Task: estimate the r2SCAN+rVV10 result for the reaction Ga(C2H5)3(g) + H* → Ga(C2H5)2* + C2H6(g) (exchange with a surface group; the molecule's C atom bonds to the surface group's H atom, and the rest of the molecule stays on the surface) at a surface P atom on H-covered InP(001)-2×2 (one H on each dimer, 1.39 nm² cell).
Answer: difference in zero-point energy between the transition state and the adsorbed state -0.05 eV, difference in zero-point energy between the transition state and the separated reactants -0.05 eV, change in the pre-reaction adsorption energy on including ZPE -0.01 eV and ZPE contribution to the overall reaction energy, with reactants and products both at infinite separation 0.08 eV

Task: estimate the r2SCAN+rVV10 result for the reaction O-H* + Hf(NMe2)4 → O-Hf(NMe2)3* + HNMe2 (first ligand exchange) on hydroxylated monoclinic HfO2(-111) with 2.3 terminal and 2.3 bridging OH/nm² (1.31 nm² cell).
Answer: difference in zero-point energy between the transition state and the adsorbed state -0.09 eV, difference in zero-point energy between the transition state and the separated reactants -0.05 eV, change in the pre-reaction adsorption energy on including ZPE 0.04 eV and ZPE contribution to the overall reaction energy, with reactants and products both at infinite separation 0.02 eV

Task: estimate the r2SCAN+rVV10 result for the etch step (*N)2(*NH)SiF + HCOOH(g) → (*N)2SiF(OCHO)···*NH2 (HCOOH adding across the Si-N back bond (to *NH)) on β-Si3N4(0001) passivated by 6.0 NH2 and 6.0 NH per nm² (1.50 nm² cell).
Answer: ZPVE correction to the activation barrier from the adsorbed state 0.02 eV, ΔZPE‡ (separated reactants → TS) 0.03 eV, ZPE contribution to the adsorption energy of the unreacted adsorbed state 0.01 eV and ZPE correction to the reaction energy (separated reactants → product) 0.04 eV

Task: estimate the r2SCAN+rVV10 result for the reaction C2H2(g) → C2H2* (addition to dangling bonds; one C atom bonds to the bare site) at a bare Si atom on 4H-SiC(11-20) with all other sites capped by H (a neighbouring C bears H, 1.07 nm² cell) (remark: the saddle covers only part of the step; the saddle may be that of another motion).
Answer: zero point energy correction to the activation barrier from the path's start -0.01 eV and difference in zero-point energy between the transition state and the separated reactants 0.00 eV

Task: estimate the r2SCAN+rVV10 result for the reaction H* + H* → H2(g) (recombinative desorption) at neighbouring atoms of two dimers in one row (Si-H and Si-H) on otherwise clean Si(001)-(2×1) with one Sn substituent in the nearest equivalent top site unbonded to the site (2.36 nm² cell) (remark: a bare dimer is flat rather than buckled in some state).
Answer: ΔZPE‡ -0.10 eV and change in zero-point energy on reaction to the separated products -0.16 eV

Task: estimate the r2SCAN+rVV10 result for the etch step *AlF2 + *F → AlF3(g) (the Al is an adatom, and takes F from the terrace) on NiAl(110) with 1.1 F per nm² on the terrace (0.92 nm² cell) (remark: another form of the site takes a further ligand with no barrier).
Answer: zero-point energy correction to the barrier height -0.01 eV and zero-point vibrational energy correction to the reaction energy, final state the separated products 0.00 eV

Q: What does r2SCAN+rVV10 give for the reaction Cl* + H* → HCl(g) (recombinative desorption) at neighbouring atoms of two dimers in one row (Ge-Cl and Ge-H) on otherwise clean Si(001)-2×1 (2.36 nm² cell)?
A: The ΔZPE‡ is -0.07 eV.

Task: estimate the r2SCAN+rVV10 result for the etch step HF(g) → F (on 1 Pt) + H (on 1 O) (HF splitting its H-F bond, starting over Pt and O) on Pt(111), with a quarter layer of O in fcc hollows (2×2) (1.07 nm² cell) (remark: its electronic state is in doubt).
Answer: ZPVE correction to the activation barrier from the adsorbed state -0.04 eV, ΔZPE‡ (separated reactants → TS) 0.02 eV, ZPE contribution to the adsorption energy of the unreacted adsorbed state 0.06 eV and ZPE correction to the reaction energy (separated reactants → product) 0.09 eV